Calculated properties

We ran r²SCAN on delafossite AgScO2 [R-3m] and found that its Fröhlich polaron coupling constant α_e of conduction-band electrons is 1.24, its E_b of the large electron polaron is 87.7 meV, its hole Fröhlich coupling constant α is 1.63, its binding energy of the large hole polaron is 117.2 meV, its high-frequency dielectric constant ε_∞ used in the polaron model is 5.38 and its ε_static (polaron model input) is 12.2. When trigonal YAu3F6 [P-31m, #162] is calculated with r²SCAN, the Fröhlich polaron coupling constant α_e of conduction-band electrons is 2.34, the E_b of the large electron polaron is 88.8 meV, the hole Fröhlich coupling constant α is 2.39, the binding energy of the large hole polaron is 93.9 meV, the mean longitudinal optical phonon energy ħω_LO is 37 meV and the high-frequency dielectric constant ε_∞ used in the polaron model is 4.16. When orthorhombic SiN (silicon mononitride) [Cmc21, #36] is calculated with r²SCAN, the Fröhlich polaron coupling constant α_e of conduction-band electrons is 0.77, the E_b of the large electron polaron is 83.2 meV, the hole Fröhlich coupling constant α is 0.79, the binding energy of the large hole polaron is 86.8 meV, the high-frequency dielectric constant ε_∞ used in the polaron model is 4.68 and the ε_static (polaron model input) is 7.6. When tetragonal AgZn2GaSe4 [I-4, #82] is calculated with r²SCAN, the Fröhlich polaron coupling constant α_e of conduction-band electrons is 0.29, the E_b of the large electron polaron is 8.5 meV, the hole Fröhlich coupling constant α is 0.67, the binding energy of the large hole polaron is 19.6 meV, the mean longitudinal optical phonon energy ħω_LO is 29 meV and the high-frequency dielectric constant ε_∞ used in the polaron model is 7.21. When Be2GeSe4 [I-4] is calculated with r²SCAN, the Fröhlich polaron coupling constant α_e of conduction-band electrons is 0.43, the E_b of the large electron polaron is 19.1 meV, the hole Fröhlich coupling constant α is 0.51, the binding energy of the large hole polaron is 22.8 meV, the high-frequency dielectric constant ε_∞ used in the polaron model is 6.97 and the ε_static (polaron model input) is 9.3. We ran r2SCAN+rVV10 on hexagonal KSrP [P-62m, #189] and found that its Fröhlich polaron coupling constant α_e of conduction-band electrons is 1.05, its E_b of the large electron polaron is 31.8 meV, its hole Fröhlich coupling constant α is 1.66, its binding energy of the large hole polaron is 51.5 meV, its mean longitudinal optical phonon energy ħω_LO is 30 meV and its ε_static (polaron model input) is 12.1. We ran r²SCAN on hexagonal LiRaP [P63/mmc, #194] and found that its Fröhlich polaron coupling constant α_e of conduction-band electrons is 0.98, its E_b of the large electron polaron is 28.5 meV, its high-frequency dielectric constant ε_∞ used in the polaron model is 7.54, its ε_static (polaron model input) is 24.2 and its mean longitudinal optical phonon energy ħω_LO is 29 meV. We ran r²SCAN on AgZnF3 [Pm-3m] and found that its Fröhlich polaron coupling constant α_e of conduction-band electrons is 4.89, its E_b of the large electron polaron is 158.9 meV, its hole Fröhlich coupling constant α is 10.66, its mean longitudinal optical phonon energy ħω_LO is 30 meV and its high-frequency dielectric constant ε_∞ used in the polaron model is 2.85. When CaZnF4 [I41/a] is calculated with r²SCAN, the Fröhlich polaron coupling constant α_e of conduction-band electrons is 5.19, the E_b of the large electron polaron is 228.4 meV, the hole Fröhlich coupling constant α is 27.18, the mean longitudinal optical phonon energy ħω_LO is 41 meV, the high-frequency dielectric constant ε_∞ used in the polaron model is 2.27 and the ε_static (polaron model input) is 12.3. When Zn2GeSe4 [I-4] is calculated with r²SCAN, the Fröhlich polaron coupling constant α_e of conduction-band electrons is 0.38, the E_b of the large electron polaron is 10.5 meV, the hole Fröhlich coupling constant α is 0.73, the binding energy of the large hole polaron is 20.1 meV, the mean longitudinal optical phonon energy ħω_LO is 27 meV and the high-frequency dielectric constant ε_∞ used in the polaron model is 7.18. When cubic ZnAl2S4 (zinc aluminum sulfide) [Fd-3m, #227] is calculated with r²SCAN, the Fröhlich polaron coupling constant α_e of conduction-band electrons is 0.81, the E_b of the large electron polaron is 43.6 meV, the high-frequency dielectric constant ε_∞ used in the polaron model is 5.81, the ε_static (polaron model input) is 10.6 and the mean longitudinal optical phonon energy ħω_LO is 53 meV. When monoclinic CaY2Te4 [P2/m, #10] is calculated with r2SCAN+rVV10, the Fröhlich polaron coupling constant α_e of conduction-band electrons is 1.07, the E_b of the large electron polaron is 26.3 meV, the hole Fröhlich coupling constant α is 1.08, the binding energy of the large hole polaron is 26.4 meV, the mean longitudinal optical phonon energy ħω_LO is 24 meV and the ε_static (polaron model input) is 14.5. When rhombohedral PbZnF6 [R-3, #148] is calculated with r²SCAN, the Fröhlich polaron coupling constant α_e of conduction-band electrons is 3.62, the E_b of the large electron polaron is 150.7 meV, the hole Fröhlich coupling constant α is 8.16, the mean longitudinal optical phonon energy ħω_LO is 40 meV, the high-frequency dielectric constant ε_∞ used in the polaron model is 2.69 and the ε_static (polaron model input) is 7.3. We ran r2SCAN+rVV10 on monoclinic SrY2Te4 [P2/m, #10] and found that its Fröhlich polaron coupling constant α_e of conduction-band electrons is 1.24, its E_b of the large electron polaron is 27.8 meV, its hole Fröhlich coupling constant α is 1.25, its binding energy of the large hole polaron is 27.6 meV, its mean longitudinal optical phonon energy ħω_LO is 22 meV and its ε_static (polaron model input) is 13.5. When rhombohedral GaAcO3 [R-3c, #167] is calculated with r²SCAN, the Fröhlich polaron coupling constant α_e of conduction-band electrons is 1.56, the E_b of the large electron polaron is 102.2 meV, the hole Fröhlich coupling constant α is 3.47, the binding energy of the large hole polaron is 234.3 meV, the high-frequency dielectric constant ε_∞ used in the polaron model is 4.49 and the ε_static (polaron model input) is 29.7. We ran r²SCAN on PtSO4 [P42/m] and found that its Fröhlich polaron coupling constant α_e of conduction-band electrons is 2.49, its hole Fröhlich coupling constant α is 1.86, its binding energy of the large hole polaron is 168.4 meV, its mean longitudinal optical phonon energy ħω_LO is 87 meV, its high-frequency dielectric constant ε_∞ used in the polaron model is 3.63 and its ε_static (polaron model input) is 5.0. We ran r2SCAN+rVV10 on defect chalcopyrite ZnGa2Se4 [I-4] and found that its Fröhlich polaron coupling constant α_e of conduction-band electrons is 0.39, its E_b of the large electron polaron is 11.7 meV, its hole Fröhlich coupling constant α is 0.78, its binding energy of the large hole polaron is 23.5 meV, its mean longitudinal optical phonon energy ħω_LO is 30 meV and its ε_static (polaron model input) is 9.8. We ran r2SCAN+rVV10 on RbInBr3 [R-3] and found that its Fröhlich polaron coupling constant α_e of conduction-band electrons is 3.11, its E_b of the large electron polaron is 47.8 meV, its hole Fröhlich coupling constant α is 6.79, its mean longitudinal optical phonon energy ħω_LO is 15 meV and its ε_static (polaron model input) is 12.6. When Mg2Zn3Se5 [I-4m2] is calculated with r²SCAN, the Fröhlich polaron coupling constant α_e of conduction-band electrons is 0.52, the E_b of the large electron polaron is 17.7 meV, the hole Fröhlich coupling constant α is 1.26, the binding energy of the large hole polaron is 43.4 meV, the mean longitudinal optical phonon energy ħω_LO is 34 meV and the high-frequency dielectric constant ε_∞ used in the polaron model is 5.44. We ran r²SCAN on orthorhombic Rb3BrF2 [Immm, #71] and found that its Fröhlich polaron coupling constant α_e of conduction-band electrons is 4.57, its E_b of the large electron polaron is 114.3 meV, its hole Fröhlich coupling constant α is 11.75, its mean longitudinal optical phonon energy ħω_LO is 23 meV, its high-frequency dielectric constant ε_∞ used in the polaron model is 2.18 and its ε_static (polaron model input) is 5.5. When tetragonal ZrO2 (zirconium oxide) [P42/nmc, #137] is calculated with r²SCAN, the Fröhlich polaron coupling constant α_e of conduction-band electrons is 2.49, the E_b of the large electron polaron is 175.2 meV, the high-frequency dielectric constant ε_∞ used in the polaron model is 5.07, the ε_static (polaron model input) is 55.9 and the mean longitudinal optical phonon energy ħω_LO is 68 meV. When monoclinic Al2Se3 (aluminium selenide) [Cc, #9] is calculated with r²SCAN, the Fröhlich polaron coupling constant α_e of conduction-band electrons is 0.70, the E_b of the large electron polaron is 24.0 meV, the hole Fröhlich coupling constant α is 1.66, the binding energy of the large hole polaron is 60.3 meV, the mean longitudinal optical phonon energy ħω_LO is 34 meV and the high-frequency dielectric constant ε_∞ used in the polaron model is 5.35. When triclinic Zn3PoBr4 [P1, #1] is calculated with r2SCAN+rVV10, the Fröhlich polaron coupling constant α_e of conduction-band electrons is 1.34, the E_b of the large electron polaron is 26.7 meV, the hole Fröhlich coupling constant α is 3.91, the binding energy of the large hole polaron is 81.2 meV, the mean longitudinal optical phonon energy ħω_LO is 20 meV and the ε_static (polaron model input) is 7.6. We ran r²SCAN on tetragonal LuBi2AuO4 [P4/mmm, #123] and found that its Fröhlich polaron coupling constant α_e of conduction-band electrons is 1.07, its E_b of the large electron polaron is 39.2 meV, its hole Fröhlich coupling constant α is 0.93, its binding energy of the large hole polaron is 34.6 meV, its mean longitudinal optical phonon energy ħω_LO is 36 meV and its high-frequency dielectric constant ε_∞ used in the polaron model is 9.11. We ran GGA-PBEsol on monoclinic Na2CaPbO4 [P2/m, #10] and found that its Fröhlich polaron coupling constant α_e of conduction-band electrons is 1.44, its E_b of the large electron polaron is 77.3 meV, its high-frequency dielectric constant ε_∞ used in the polaron model is 4.33, its ε_static (polaron model input) is 13.8 and its mean longitudinal optical phonon energy ħω_LO is 53 meV. When orthorhombic Rb2BeSe2 [Ibam, #72] is calculated with r2SCAN+rVV10, the Fröhlich polaron coupling constant α_e of conduction-band electrons is 1.56, the E_b of the large electron polaron is 39.5 meV, the hole Fröhlich coupling constant α is 3.75, the binding energy of the large hole polaron is 94.9 meV, the mean longitudinal optical phonon energy ħω_LO is 25 meV and the ε_static (polaron model input) is 7.1. When ZnIn2Se4 [I-4] is calculated with r2SCAN+rVV10, the Fröhlich polaron coupling constant α_e of conduction-band electrons is 0.42, the E_b of the large electron polaron is 10.6 meV, the hole Fröhlich coupling constant α is 0.85, the binding energy of the large hole polaron is 21.9 meV, the mean longitudinal optical phonon energy ħω_LO is 25 meV and the ε_static (polaron model input) is 10.2. We ran r²SCAN on Na2PbS2 [P-3m1] and found that its Fröhlich polaron coupling constant α_e of conduction-band electrons is 2.34, its E_b of the large electron polaron is 55.0 meV, its hole Fröhlich coupling constant α is 3.85, its binding energy of the large hole polaron is 92.1 meV, its high-frequency dielectric constant ε_∞ used in the polaron model is 5.73 and its ε_static (polaron model input) is 47.1. We ran r2SCAN+rVV10 on monoclinic CaSc2Se4 [P2/m, #10] and found that its Fröhlich polaron coupling constant α_e of conduction-band electrons is 1.25, its E_b of the large electron polaron is 44.3 meV, its hole Fröhlich coupling constant α is 1.15, its binding energy of the large hole polaron is 40.6 meV, its mean longitudinal optical phonon energy ħω_LO is 35 meV and its ε_static (polaron model input) is 16.1. When rhombohedral ZnSnF6 (zinc hexafluorostannate) [R-3, #148] is calculated with r²SCAN, the Fröhlich polaron coupling constant α_e of conduction-band electrons is 3.57, the E_b of the large electron polaron is 174.1 meV, the hole Fröhlich coupling constant α is 9.83, the mean longitudinal optical phonon energy ħω_LO is 46 meV, the high-frequency dielectric constant ε_∞ used in the polaron model is 2.26 and the ε_static (polaron model input) is 5.9. We ran r2SCAN+rVV10 on hexagonal CsYTe2 [P63/mmc, #194] and found that its Fröhlich polaron coupling constant α_e of conduction-band electrons is 1.53, its E_b of the large electron polaron is 31.5 meV, its hole Fröhlich coupling constant α is 1.96, its binding energy of the large hole polaron is 39.2 meV, its mean longitudinal optical phonon energy ħω_LO is 20 meV and its ε_static (polaron model input) is 11.2. When tetragonal Ba2Se2S [I41md, #109] is calculated with r2SCAN+rVV10, the Fröhlich polaron coupling constant α_e of conduction-band electrons is 2.11, the E_b of the large electron polaron is 47.8 meV, the hole Fröhlich coupling constant α is 2.99, the binding energy of the large hole polaron is 68.6 meV, the mean longitudinal optical phonon energy ħω_LO is 22 meV and the ε_static (polaron model input) is 12.5.